2H-CuScO2 (P63/mmc), temperature: 300 | r²SCAN | κph ∥ c (300 K, BTE, r2SCAN) 29.79 W m-1 K-1